Computed values

Q: What does r2SCAN+rVV10 give for Si₂Cl₆ adsorbed on Mo(110)-(2×1)-O with 0.5 ML O in threefold hollows (coverage 0.89 per nm², intact) (remark: at best metastable, as a reacted form is lower in r2SCAN+rVV10)?
A: The net charge of the adsorbed species by Bader partitioning is -0.02 e and the work function shift upon adsorption is -0.34 eV.

Q: What does PBEsol on rescaled r2SCAN geometries give for a free-standing 1.14 nm thick (100) film of Rh in Fm-3m (6 atomic layers, with 6.9 N atoms/nm² adsorbed in an ordered layer on the top face, 300 K, current along [001]) (remark: not checked against measurements)?
A: The ballistic conductance per unit width G/W is 23.1 G₀/nm, the G_ballistic/A is 1.58 ×10¹⁵ S/m², the ballistic conductance per unit area normalised by its bulk value is 0.660, the σ/σ_bulk in the constant relaxation time approximation with τ = τ_bulk is 0.384 and the ballistic conductance relative to the clean film along the same crystal direction is 0.820.

Q: What does PBEsol + Boltzmann transport with a constant mean free path give for PbTaS₂ in No. 194 (r2SCAN structure) (remark: the same calculation in r2SCAN missed its lab check; may not be converged; so anisotropic that a polycrystal's value can lie far from the mean)?
A: The low-field Hall coefficient R_0 for H ∥ a at T = 295 K is 10.1 ×10⁻¹⁰ m³/C, the R_H (ordinary, B → 0, B ∥ c, T = 295 K, negative if electron-like) is 6.05 ×10⁻¹⁰ m³/C and the low-field ordinary Hall constant at 295 K, averaged over field directions (positive if hole-like) is 8.73 ×10⁻¹⁰ m³/C.

Q: What does PBE0-D3(BJ)//ωB97X-D3(BJ) give for the dissociative (e,2e) reaction of gas-phase AuI₂ leading to neutral AuI and the I⁺ ion (remark: not checked against measurements)?
A: The 0 K thermochemical limit for the reaction is 12.42 eV.

Task: estimate the rev-vdW-DF2 result for the dissociation of adsorbed CH₃C(CH₂)(O)C(CH)CH₂ into adsorbed CH₃C(CH)(O)C(CH)CH₂ and H on Ru(101̄1) (remark: this method missed its lab check).
Answer: forward activation barrier from the adsorbed reactant 0.65 eV

Task: estimate the transition-state theory on optB88-vdW//r2SCAN+rVV10 result for the reaction Si-H* + BuSH → Si-SBu* + H2 (BuSH = butanethiol) on 4H-SiC(0001), with one H on each top Si atom (0.98 nm² cell, gas at 10 Pa) (remark: r2SCAN+rVV10 missed its lab check on sticking probabilities; on the hexagonally stacked one of this polytype's two terraces).
Answer: k_B T² d ln k/dT for the reaction from the adsorbed state at 250 °C 2.18 eV, log10 of the forward rate constant from the adsorbed state (s⁻¹) at 250 °C -9.2, log10 of the backward rate constant (s⁻¹) at 250 °C -13.4 and base-10 logarithm of the reactive sticking coefficient, 250 °C -21.8

Q: What does r2SCAN+rVV10 give for Br adatom on clean W(110) (coverage 0.88 per nm²)?
A: The distortion energy of the surface on adsorption is 0.09 eV, the interaction energy of the deformed adsorbate and surface is -4.19 eV, the E_ads,nl (nonlocal dispersion part of the adsorption energy) is -0.24 eV, the ΔZPE of adsorption is 0.02 eV and the highest harmonic wavenumber of the adsorbate is 195 cm^-1.

Task: estimate the ωB97M-V//PBE0-D3(BJ) result for gaseous VCl3(SH).
Answer: spin multiplicity 2S+1 of the electronic ground state 2

Task: estimate the PBE0-D3(BJ)//ωB97X-D3(BJ) result for the reaction WF₄(OH)(g) + e⁻ → WF₃(OH)⁺(g) + F(g) + 2e⁻ (remark: not checked against measurements).
Answer: 0 K thermochemical limit for the reaction 12.99 eV

Q: What does r2SCAN molecular dynamics give for the recoil ejection of SiHF2 from the surface of (111) face of silicon with every top atom singly terminated by hydrogen and a subsequent HF loading of 1.7 nm⁻² (kick along the outward normal to the group SiHF2 as a whole, which has 1 Si-Si bond to the surface and whose Si lies 0.65 Å below the highest atom, 1.15 nm² cell at 0 K, one trajectory after a recoil of 4.473 eV)?
A: The maximum slab-atom displacement d_max as the SiHF₂ clears the surface is 0.49 Å.

Task: estimate the TASK result for an O vacancy near the interface of amorphous Al₂O₃ on bixbyite In₂O₃(001) (0.0 Å into the bixbyite In2O3 from interface 1) (remark: one site in one model; shallow levels aren't counted).
Answer: net charge of the most stable defect state at E_F − E_V = 0 in bixbyite In₂O₃ 2 e and lowest-energy charge state when the Fermi level lies at the conduction band edge of bixbyite In₂O₃ 0.00 e

Q: What does DD-PBE0 give for N on O's site in amorphous InGaZnO4 of low density (4.75 g/cm³) (at an O site originally bonded to Ga at 1.83 Å, In at 2.10 Å, In at 2.21 Å) (remark: a learned potential made the glass; not checked against measurements, and a related check on crystals missed; a single hole may be bound too weakly; one site in one model)?
A: The effective correlation energy U is 1.42 eV.

Q: What does ωB97X-D3(BJ) give for gaseous Zn(CH2Ph)Cl⁻ (doublet, anion of: (benzyl)chlorozinc)?
A: The zero-point vibrational energy is 3.217 eV.

Q: What does DFT-r2SCAN give for cleavage on the (111) plane of Al in Fm-3m (cut between atomic planes 2.30 Å apart)?
A: The unrelaxed E_sep (opening δ = 0.15 Å) is 0.067 J/m^2, the unrelaxed E_sep (opening δ = 0.3 Å) is 0.222 J/m^2, the unrelaxed E_sep (opening δ = 0.45 Å) is 0.417 J/m^2, the unrelaxed E_sep (opening δ = 0.49 Å) is 0.472 J/m^2, the unrelaxed E_sep (opening δ = 0.6 Å) is 0.621 J/m^2 and the unrelaxed E_sep (opening δ = 0.8 Å) is 0.870 J/m^2.

Q: What does r2SCAN-D4//ωB97X-D3(BJ) give for the gas-phase ion-pair formation e⁻ + GeMe3(NMe2) → GeMe2(NMe2)⁺ + CH3⁻ + e⁻ (remark: not checked against measurements)?
A: The 0 K thermochemical limit for the reaction is 8.88 eV.

Q: What does harmonic transition-state theory on r2SCAN+rVV10//rev-vdW-DF2 give for the reaction Al(C2H5)(acac)* → Al(acac)* + C2H5* on Al/Co-terminated CoAl(110) (acac: acetylacetonate) (remark: the same calculation in rev-vdW-DF2 missed its lab check on barriers; the program warned about an electronic state; the slab's lower magnetic state isn't used)?
A: The log10(k_f/s⁻¹) at 200 °C is 7.1, the log10(k_f/s⁻¹) at 300 °C is 8.4 and the log10(k_f/s⁻¹) at 400 °C is 9.4.

Task: estimate the RPBE + dilute-defect thermodynamics result for RhSi in Pnma (0.2 at.% excess Si) (remark: the same calculation in r2SCAN missed its lab check on diffusion in compounds).
Answer: Q_eff for Si vacancy-mediated diffusion, ∥ b, 300 °C (E_f + E_m) 4.13 eV, effective activation energy for diffusion via Rh interstitials along the b axis at 300 °C (formation + migration) 5.22 eV and effective activation energy for diffusion via Si interstitials along the b axis at 300 °C (formation + migration) 1.81 eV

Q: What does B2GP-PLYP-D3(BJ)//ωB97X-D3(BJ) give for the gas-phase electron-impact dissociative ionization AuF + e⁻ → F⁺ + Au + 2e⁻ (remark: not checked against measurements)?
A: The 0 K thermochemical limit for the reaction is 20.28 eV.

Q: What does DFT-r2SCAN give for a Zn atom (neighbours O at 1.93, 1.95, 1.98 and 2.11 Å; H at 2.21 Å; nearest metal Ga at 2.98 Å; 2.21 Å from the defect) at interstitial H (charge 0; as H on metal; nearest metals Zn at 1.8 Å, Zn at 1.9 Å, Zn at 2.2 Å, Zn at 2.6 Å and Zn at 2.8 Å) in amorphous gallium-zinc oxide (1:1 Ga:Zn) (remark: a learned potential made the glass; the structure isn't a minimum in HSE06; the isotropic part lacks core polarization; this form is never the stable one in HSE06)?
A: The ⁶⁷Zn Fermi contact coupling constant is -16.5 MHz, the smallest-magnitude principal value of the ⁶⁷Zn hyperfine tensor is -13.4 MHz, the principal ⁶⁷Zn hyperfine coupling constant of intermediate magnitude is -17.1 MHz and the zinc-67 principal hyperfine parameter A of largest magnitude is -18.9 MHz.

Q: What does B3LYP-D4/C-PCM give for the fourth transition state in the aqueous cleavage of the Si-O bond of SiF3-OSi(OH)3 (a cluster model of SiO2) by water (3 further explicit waters, in pure water, associative path; at this point: Si-O breaks)?
A: The Si–O distance to the leaving group is 2.211 Å and the imaginary frequency magnitude is 111 cm^-1.

Task: estimate the r2SCAN+rVV10 result for a surface Si atom (bonded to Si and 2 Ge, and to O of the adsorbate; level with the adsorbate-free surface's top heavy atom) beside reacted MeCHO (turned into C2H5O (with H from the slab, on Si)) on Si₀.₅Ge₀.₅(100)-(2×1) slab whose dimer atoms each carry one H (coverage 0.82 per nm²) (remark: one random arrangement of the alloy; other products may be lower).
Answer: length of the Si–Si bond 2.37 Å, length of the shortest silicon–germanium bond 2.41 Å, maximum bond distance r_max(Si–Ge) 2.44 Å and Si(surface)-O(adsorbate) bond distance 1.65 Å

Q: What does rev-vdW-DF2 with spin-orbit coupling give for bilayer HfSe₂ (antiparallel, AbC AcB stacking) (at +2% biaxial strain, sites lettered from the bottom, anions in capitals) (remark: not checked against measurements)?
A: The valence band edge E_v at the zone centre relative to the vacuum above the top surface is -5.592 eV, the fraction of the VBM probability density in layer 1 from the bottom is 75 %, the fraction of the VBM probability density in layer 2 from the bottom is 25 %, the E_C(M) − E_vac,top is -5.121 eV, the layer 1 character of the conduction-band minimum (bottom layer = 1) is 10 % and the layer 2 character of the conduction-band minimum (bottom layer = 1) is 90 %.

Task: estimate the DFT (LDA) result for Ruddlesden-Popper Sr4Ti3O10 with 2 Al for Ti and 1 O vacancy in 2 formula units (lowest arrangement found, stress-free, space group Amm2, the ideal Ruddlesden-Popper cell's axes a ≤ b, single domain at 0 K and fixed strain) (remark: the same calculation in r2SCAN+rVV10 missed its lab check; its symmetry isn't settled).
Answer: average total (electronic + ionic) dielectric constant 38.3, a-axis static dielectric constant 45.5, static dielectric constant along b 45.5 and static dielectric constant along c 24.0

Task: estimate the RPBE result for a Si dangling bond back-bonded to two Si atoms and one O atom near the interface of the HfO₂/nitrided SiO₂/Si(001) stack (0.4 Å into the Si from interface 4, the lower (001) face of Si against SiO2, total charge 0, reaction: Si• + H2 → Si-H + H) (remark: one path at one site in one model; the released atom ends up bonded, not free; more than one step, with one saddle converged; the same calculation in HSE06 missed its lab check).
Answer: activation energy of the forward reaction 1.15 eV

Q: What does r2SCAN on HSE06 geometries give for the vacancy–vacancy complex (Vac_O–Vac_O) in monoclinic hafnia (charge -3, spin 1/2, on the O site with 4 Hf at a mean 2.20 Å and the O site with 4 Hf at a mean 2.20 Å, about Ci symmetry, nucleus: O with 3 Hf at 2.03 to 2.12 Å, 5.14 Å from the atom with the most spin, mean of 2 alike) (remark: in a test radical the isotropic part was over 25% off the all-electron value)?
A: The Fermi contact hyperfine coupling a_iso of ¹⁷O is -3.07 MHz and the anisotropic part b of the ¹⁷O hyperfine interaction (A∥ = a_iso + 2b) is -0.65 MHz.

Q: What does PBE0-D3(BJ)//ωB97X-D3(BJ) give for the gas-phase dissociative electron attachment e⁻ + Ga(OMe)3 → Ga(OMe)2 + OCH3⁻ (remark: not checked against measurements)?
A: The 0 K thermochemical limit for the reaction is 2.08 eV.

Task: estimate the r2SCAN + Landauer transport result for the rocksalt-TiN(001)/fcc-Cu(111) interface (listed from the bottom up, matched at 3:5 surface cells, strained by up to 1.7%, each crystal's close-packed rows turned from the last one's by 14°) (remark: this method missed its lab check on sharp joins of pure metals; an idealized interface).
Answer: resistance-area product 1.51 fΩ m², mean electron reflection probability 62.9 % and Landauer–Büttiker conductance per unit area 0.4159 ×10¹⁵ S/m²

Q: What does DFT-r2SCAN give for an O atom (bonded to 4 In; 2.83 Å from the defect) at an O vacancy (charge 0; the missing O was bonded to 3 In and 1 Ga; nearest metals Ga at 1.6 Å, In at 1.9 Å, In at 2.4 Å, In at 2.5 Å and In at 3.7 Å) in amorphous In-Ga oxide (In:Ga = 3:1) (remark: not checked against measurements; a learned potential made the glass; with the core hole its sign may differ)?
A: The O 1s BE shift (initial state only) vs. mean O BE of the defect-free film is 0.23 eV and the initial-state chemical shift of the O 1s XPS binding energy from the same atom's defect-free value is 0.19 eV.

Q: What does HSE06 ΔSCF give for a Si atom (bonded to 4 O at 1.61 to 1.62 Å; 5.6 Å into the amorphous SiO2 from the interface) in a stack of nitrided SiO2 on 4H-SiC(11-20) (remark: atoms' shifts narrowly missed their lab check; one small model of the interface; the frozen core made Si's shifts 12% too large in test molecules; includes this model's interface dipole)?
A: The Si 2p binding energy shift relative to the average inside the 4H-SiC is 2.70 eV.

Q: What does r2SCAN-D4//ωB97X-D3(BJ) give for gaseous Pb(OH)⁻ (triplet, anion of: hydroxolead) (remark: the singlet is spin-contaminated, so the true gap is probably about twice this)?
A: The S–T gap E_singlet − E_triplet (without ZPVE) is 0.19 eV.

Task: estimate the r2SCAN+rVV10//rev-vdW-DF2 result for the reaction Ti(CH3CH(CH3)O)3(NH)* → Ti(CH3CH(CH3)O)3* + NH* on N/Ti-terminated TiN(100) (remark: the same calculation in rev-vdW-DF2 missed its lab check).
Answer: forward activation barrier from the adsorbed reactant 2.40 eV

Task: estimate the DFT-r2SCAN result for an O atom (bonded to 1 In and 2 Ga; 2.71 Å from the defect) at an O vacancy holding one H (charge +1; as H on metal; the missing O was bonded to 4 Ga; nearest metals Ga at 1.8 Å, Ga at 2.0 Å, Ga at 2.2 Å, Ga at 2.2 Å and Ga at 3.3 Å) in amorphous indium-gallium oxide (1:2 In:Ga) (remark: not checked against measurements; a learned potential made the glass; without the cell's charged background, about 0.2 eV higher per unit of positive charge; with the core hole its sign may differ).
Answer: O 1s BE shift (initial state only) vs. mean O BE of the defect-free film 0.22 eV and initial-state chemical shift of the O 1s XPS binding energy from the same atom's defect-free value -0.16 eV